Simulation summary

| compound | system | functional | remark | initial-state Ga 1s binding-energy shift (relative to its element's mean in the defect-free film) [eV] | initial-state Ga 1s binding-energy shift (relative to the same atom without the defect) [eV] |
|---|---|---|---|---|---|
| amorphous GaZnO_x (Ga/Zn = 5/1) | Ga atom (bonded to 4 O; 3.56 Å from the defect) at an O vacancy (charge +2; the missing O was bonded to 2 Ga and 1 Zn; nearest metals Ga at 1.6 Å, Ga at 2.4 Å, Zn at 2.8 Å, Ga at 3.4 Å and Ga at 3.6 Å) | r2SCAN | not checked against measurements; a learned potential made the glass; without the cell's charged background, about 0.2 eV higher per unit of positive charge; with the core hole its sign may differ | -0.28 | 0.12 |
| amorphous form of Ga2O3 | Ga atom (bonded to 5 O; to 6 O without the defect; 3.84 Å from the defect) at an O vacancy (charge +2; the missing O was bonded to 4 Ga; nearest metals Ga at 2.1 Å, Ga at 2.1 Å, Ga at 2.3 Å, Ga at 2.4 Å and Ga at 3.1 Å) | r2SCAN | not checked against measurements; a learned potential made the glass; without the cell's charged background, about 0.2 eV higher per unit of positive charge; with the core hole its sign may differ | -0.05 | 0.27 |